{"compound": "Rb2(Cl3)(ClO4)", "space_group": "I-42m", "method": "HSE06 hybrid DFT", "volume [Å³/atom]": 25.8}